DFT results

HSE06 ΔSCF on r2SCAN+rVV10 geometries run on GaN(10-10) (clean surface), Ga atom (bonded to 3 C, and to N of the surface) of intact adsorbed GaMe3, adsorbate coverage of 1.01 per nm² (remark: its lab check passed, but had no case like this; at best metastable, as a reacted form is lower) finished: EB(Ga 2p3/2) − EB(substrate Ga 2p3/2) = -0.67 eV
PBEsol ΔSCF on r2SCAN+rVV10 geometries run on amorphous InGaZnO4 with a surface OH density of 6.9 nm⁻², surface Ga atom (bonded to 3 O, and to O of the adsorbate; 1.5 Å below the adsorbate-free surface's top heavy atom) beside the adsorbed product of the step O-Ta(NtBu)(NEt2)2* + H2O → O-Ta(NtBu)(NEt2)(OH)* + HNEt2 (earlier: Ta(NtBu)(NEt2)3 binds at O-H and loses NEt2 as HNEt2), adsorbate coverage of 0.86 per nm² (remark: its lab check passed, but had no case like this; one small patch, and a learned potential made the glass; the surface is metastable, as it has a lower form; the product may have lower forms) finished: EB(Ga 2p3/2) − EB(substrate Ga 2p3/2) = 0.52 eV
r2SCAN ΔSCF on r2SCAN+rVV10 geometries run on beta-Ga2O3 (010) (clean surface), surface Ga atom (bonded to 3 O, and to Cl of the adsorbate; 0.1 Å below the adsorbate-free surface's top heavy atom; one of 4 alike) beside reacted Si2Cl6 (split into Cl4Si2 (on O) and 2 × Cl (on Ga)), adsorbate coverage of 0.73 per nm² (remark: its lab check passed, but had no case like this; the surface is metastable, as it has a lower form; other products may be lower) finished: EB(Ga 2p3/2) − EB(substrate Ga 2p3/2) = 0.32 eV, Ga 2p3/2 CLS in the initial-state approximation, relative to the substrate peak = 0.40 eV, core-hole screening contribution to the Ga 2p3/2 BE shift relative to the substrate signal = -0.08 eV
PBEsol ΔSCF on r2SCAN+rVV10 geometries run on MgO(100) (clean surface), Ga atom (bonded to 3 C, and to O of the surface) of intact adsorbed GaEt3, adsorbate coverage of 0.71 per nm² (remark: not checked against measurements) finished: Ga 2p3/2 chemical shift relative to Ga bonded to 3 C in gaseous triethylgallium = -2.09 eV